With GGA-PBEsol, we obtain for ordered Sn0.5Ge0.5 (P3m1) (-0.75% biaxial strain parallel to (11-20)) a ΔE vs. the undeformed cell of 1.035 meV/atom and a mean in-plane stress σ∥ (positive = tensile) of -0.791 GPa.
Calculations on K4HClBr2 (P2/m) with SOGGA yield a calculated minimum vertical band gap of 3.929 eV.
Calculations on La6As2SbBi3 (C2/m) with r²SCAN yield a volume of 34.2 Å³ per atom.
Calculations on HfPdGe (P-6m2) with r²SCAN yield a phonon contribution to the basal-plane electrical resistivity at 300 K of 36.04 μΩ·cm, a c-axis ρe-ph at 300 K of 16.05 μΩ·cm, a λ of 0.432 and a 300 K electron mean free path of 7.598 nm.
Calculations on RhCu2Al3 (Cmmm) with r²SCAN yield a volume of 13.0 Å³ per atom.
Calculations on Ti4MoWAl6 (C2/m) (uniaxial strain ∥ [010]: +1.6%) with HSE yield a wavenumber of the lowest-lying optical phonon at the Brillouin zone centre (negative if imaginary) of 118.5 1/cm.
Calculations on CsSnF2Br (Cm) (-0.75% uniaxial strain along [010]) with GGA-PBEsol yield a calculated minimum vertical band gap of 2.906 eV.
With r²SCAN, we obtain for Mo2MnVPt4 (Cmmm) (remark: doubtful) a net magnetic moment μ of 0.31 Bohr magnetons per atom.
Calculations on MnP-type PtGe (Pnma) (-1.5% biaxial strain parallel to (100)) with vdW-DF2 yield a D(E) averaged from about 0.2 eV below to about 0.2 eV above EF of 0.338 states/eV per atom, a ΔE vs. the undeformed cell of 2.547 meV/atom and a mean in-plane stress σ∥ (positive = tensile) of -1.601 GPa.
Calculations on Zr2GaSb3 (P-4m2) with r²SCAN (remark: without LO-TO splitting) yield a highest Γ-point phonon frequency of 200 1/cm.
With DFT-LDA, we obtain for W2TiSiC4 (P3m1) (-1% biaxial strain parallel to (0001)) a D(E) averaged from about 0.2 eV below to about 0.2 eV above EF of 0.470 states/eV per atom.
Calculations on ScPt6Cu (P4/mmm) with PET-OMat-S (machine-learned potential) yield a wavenumber of the lowest-lying optical phonon at the Brillouin zone centre (negative if imaginary) of 74.40 1/cm.
With r²SCAN, we obtain for Rh2CuAl (Fm-3m) a volume of 13.0 Å³ per atom.
Calculations on Zn4SSeTe2 (P-42m) with GGA-PBEsol yield a wavenumber of the lowest-lying optical phonon at the Brillouin zone centre (negative if imaginary) of 59.67 1/cm.
With r2SCAN+D3(BJ), we obtain for GaSBr (C2/m) (remark: doubtful) a me* of 0.49 m_e.
With HSE03+SOC, we obtain for La2NCl (R-3m) a volume of 21.8 Å³ per atom.
Calculations on KNaCdTe2 (I-4m2) (at the lattice parameters of KNaHgTe2) with GGA-PBEsol yield a calculated band gap of 0.85 eV.
With GGA-PBEsol, we obtain for Ba2Pb3SnS6 (C2) a me* of 0.20 m_e.
Calculations on Ti4Ru (I4/m) with r²SCAN yield a D(E) averaged from about 0.2 eV below to about 0.2 eV above EF of 1.253 states/eV per atom.
Calculations on Ca4BiS2Br (I4/mmm) with GGA-PBEsol yield a Debye temperature derived from elastic moduli of 295.6 K.
With vdW-DF3-opt2, we obtain for Ti4CoCuAl4 (Amm2) a D(E) averaged from about 0.4 eV below to about 0.4 eV above EF of 0.796 states/eV per atom and a mixing enthalpy with respect to I4mm Ti2CoAl2 and I4mm Ti2CuAl2 of 13.35 meV/atom.
With GGA-PBEsol, we obtain for ordered In0.5Al0.5Te (I4/mcm) a wavenumber of the lowest-lying optical phonon at the Brillouin zone centre (negative if imaginary) of -34.51 1/cm.
With HSE, we obtain for ordered Ta1.5Nb2.5Au (Amm2) (at p = 8 GPa) a calculated band gap of 0.00 eV.
Calculations on AgAs3O6 (P2/m) with HSE yield a volume of 13.4 Å³ per atom.